Simulation summary

Formula  System  Functional  Remark  Result
initially bare anatase TiO2(001), after adsorbing 5.5 HCl per nm²  1.28 nm² cell  r2SCAN+rVV10  a rebuilt layer, which a real surface needn't reach; the starting surface has a lower form  mean Bader charge (added H bonded to 1 O) 0.63 e; mean H-O bond length (added H bonded to 1 O) 0.981 Å
initially bare α-MoO3(010), after replacing 5.4 O per nm² by S  cell area 1.29 nm²  r2SCAN+rVV10  the slab may be too thin  mean Bader charge (added S bonded to 1 Mo) -0.41 e; mean S-Mo bond length (added S bonded to 1 Mo) 2.111 Å
Ge(111) with a full top-site H termination (one H per top Ge atom) after adsorbing 1.6 H per nm²  cell area 1.25 nm²  r2SCAN+rVV10  a rebuilt layer, which a real surface needn't reach  mean Bader charge (added H bonded to 1 Ge) -0.33 e; mean H-Ge bond length (added H bonded to 1 Ge) 1.545 Å
OH/H2O-terminated AlN(0001) (3:1, one ligand on every top Al) after HF adsorption at 2.0 nm⁻²  cell area 1.00 nm²  r2SCAN+rVV10  a rebuilt layer, which a real surface needn't reach; the polar slab has an unscreened field; the starting surface has a lower form  mean Bader charge (added H bonded to 1 N) 0.32 e; mean H-N bond length (added H bonded to 1 N) 1.015 Å
initially bare monoclinic WO3(001), after adsorbing 5.5 HBr per nm²  1.08 nm² cell  r2SCAN+rVV10  -  mean Bader charge (added H bonded to 1 O) 0.64 e; mean H-O bond length (added H bonded to 1 O) 1.019 Å
initially bare Si(111), with adatoms and rest atoms (2×2), after adsorbing 3.9 I per nm²  1.53 nm² cell  r2SCAN+rVV10  a rebuilt layer, which a real surface needn't reach  mean Bader charge (added I bonded to 1 Si) -0.52 e; mean I-Si bond length (added I bonded to 1 Si) 2.470 Å
hydroxylated β-Ga2O3(010) slab with terminal and bridging OH densities of 5.8 and 5.8 nm⁻², respectively, plus 5.8 adsorbed HF per nm²  cell area 1.37 nm²  r2SCAN+rVV10  the starting surface has a lower form  mean Bader charge (added H bonded to 1 O) 0.66 e; mean H-O bond length (added H bonded to 1 O) 1.038 Å
I-covered Au(100) at a coverage of 0.7 I atoms/nm², starting from the clean surface  cell area 1.34 nm²  r2SCAN+rVV10  -  mean Bader charge (added I bonded to 2 Au) -0.12 e; mean I-Au bond length (added I bonded to 2 Au) 2.724 Å